First-principles data

HSE06 with spin–orbit coupling gives holes in the valence band of rhombohedral KPt$_{2}$S$_{3}$ (R$\bar{3}$m) a Seebeck coefficient at 600 K (doping 1e+18 per cm³) of 738 μV/K, a Seebeck coefficient at 600 K (doping 1e+19 per cm³) of 540 μV/K, a Seebeck coefficient at 600 K (doping 1e+20 per cm³) of 342 μV/K and a Seebeck coefficient at 600 K (doping 1e+21 per cm³) of 143 μV/K.

r²SCAN with spin–orbit coupling predicts that n-type conduction in orthorhombic Ba$_{2}$Al$_{2}$O$_{5}$ (Imma) has a Seebeck coefficient at 600 K (doping 1e+18 per cm³) of -492 μV/K, a Seebeck coefficient at 600 K (doping 1e+19 per cm³) of -297 μV/K and a Seebeck coefficient at 600 K (doping 1e+20 per cm³) of -124 μV/K.

r²SCAN with spin–orbit coupling gives n-type conduction in trigonal SrCd$_{2}$Sb$_{2}$ (P$\bar{3}$m1) (remark: The undoped crystal's own electrons and holes change the coefficient by 10 μV/K or more up to 10¹⁹ per cm³ at 600 K and up to 10¹⁹ at 900 K, and the second set's often at heavier doping and lower temperature too. Those values hang on the gap, and on giving electrons and holes the same relaxation time. r2SCAN usually makes a gap too narrow. HSE06 gives these bands a gap of 0.40 eV) a Seebeck coefficient at 600 K (doping 1e+18 per cm³) of -171 μV/K, a Seebeck coefficient at 600 K (doping 1e+19 per cm³) of -227 μV/K and a Seebeck coefficient at 600 K (doping 1e+20 per cm³) of -81 μV/K.

HSE06 with spin–orbit coupling gives n-type conduction in orthorhombic rubidium germanium bromide (Pna2$_{1}$) a Seebeck coefficient at 600 K (doping 1e+18 per cm³) of -589 μV/K, a Seebeck coefficient at 600 K (doping 1e+19 per cm³) of -395 μV/K, a Seebeck coefficient at 600 K (doping 1e+20 per cm³) of -226 μV/K and a Seebeck coefficient at 600 K (doping 1e+21 per cm³) of -105 μV/K.